| crystal | symmetry | system | method | result |
|---|---|---|---|---|
| orthorhombic YPt₂Si | Pnma | aluminum at the silicon position, 1 in 8 | DFT-r2SCAN | ΔE_sub -0.11 eV |
| NbCo₃ | - | slab model of the (0001) surface, about 14 Å thick | vdW-DF2 | density of states N(E) averaged over approximately EF ± 0.2 eV 1.090 states/eV per atom; spin polarization ratio near the Fermi energy -21.60 %; highest spin moment of any atom 0.848 μB |